Calculated properties

DFT-LDA gives SrPtSn3 (I4mm) (on the lattice of SrPtGe3) an electronic DOS in a window of about ±0.2 eV centered on the Fermi energy of 0.274 states/eV per atom.
GGA-PBEsol predicts that Ni4 Pd5 (Immm) (uniaxial strain ε = +1% along [100]) has a theoretical VBM–CBM gap of 0.0 eV.
rVV10 predicts that C6H4ClAs3 (P-1) has a volume of 15 Å³ per atom.
MACE-MPA-0 (machine-learned potential) gives Mn3Fe4 (I4/mmm) an elastic stiffness coefficient c44 of 130.4 GPa, a Poisson's ratio (Voigt–Reuss–Hill average) of 0.207, an isotropic aggregate V_P of 5.085 km s⁻¹, a polycrystalline transverse sound velocity of 3.091 km s⁻¹ and a Debye temperature derived from elastic moduli of 454.5 K.
r²SCAN gives K1 Mg1 Rb1 Sn1 Te4 (P422) an E_form of -0.9 eV/atom.
TASK gives Al3 As5 B2 (I-4m2) a hole effective mass m_h* harmonically averaged over directions of 0.299 m₀.
r²SCAN gives C6 Fe1 Mn1 N6 Rb2 (Fm-3m) a ρ of 2.542 g/cm³, an avg. NN distance r_NN of 1.595 Å, an a of 10.46 Å and a mean distance d_avg of the 24 nearest atoms from the Rb site of 3.747 Å.
r2SCAN+SOC gives TlLuTe2 (P63/mmc) a volume of 34 Å³ per atom.